When TaSbO5 (space group P2/m) is calculated with LDA, the electron effective mass m* is 0.42 m_e.
We ran PBE+D3 on CdBiO2Cl (space group P21/m) and found that its electron effective mass m* is 0.66 m_e.